Calculated properties

Task: estimate the r2SCAN meta-GGA result for rhombohedral BHf4N2 (R-3m, rhombohedral).
Answer: ΔE_f -1.32 eV per atom